r2SCAN+rVV10 run on shorted MFM stack of RuAl(110)/o-Hf0.5Zr0.5O2(001) (Pca21)/RuAl(110), 8 cation planes thick, ordered alloy, CsCl-type RuAl strained to fit the film, abrupt single-domain model, polarization counted from cubic fluorite, with 1/2 F added for each outermost cation at its top interface, polarized toward the top interface (remark: not checked against measurements) finished: out-of-plane zero-field polarization of the structure at the film center, relative to cubic fluorite = 59.2 μC/cm2, electric flux density D at mid-thickness of the film = 60.4 μC/cm2, out-of-plane strain at the film centre with respect to bulk constrained to the same in-plane lattice = -0.3 %, bulk-averaged out-of-plane polar cation–anion offset Δz_bulk = 0.29 angstrom
r2SCAN+rVV10 run on a shorted capacitor of polar (Pca21) Hf0.5Zr0.5O2 (001) on Ti-ended TiN(111) and under RuAl(110), 8 cation planes thick, ordered alloy, rock-salt TiN and CsCl-type RuAl strained to fit the film, abrupt single-domain model, polarization counted from cubic fluorite, polarized away from the top interface (remark: not checked against measurements; the film became distorted at an interface) finished: out-of-plane zero-field polarization of the structure at the film center, relative to cubic fluorite = 43.8 μC/cm2, electric flux density D at mid-thickness of the film = 40.8 μC/cm2, out-of-plane strain at the film centre with respect to bulk constrained to the same in-plane lattice = 0.3 %, bulk-averaged out-of-plane polar cation–anion offset Δz_bulk = 0.29 angstrom